Crystal	Space group	Functional	Result
Tl2UGeSe4	P2/m	r2SCAN+rVV10	distance to the next valence band of its spin 0.30 eV
ThHfFe2H6	R-3m	r2SCAN	elastic constant (C11) 283 GPa; elastic constant (C12) 86.8 GPa; elastic constant (C13) 88.8 GPa; elastic constant (C33) 220 GPa; elastic constant (C44) 79.3 GPa; elastic constant (C14) -10.8 GPa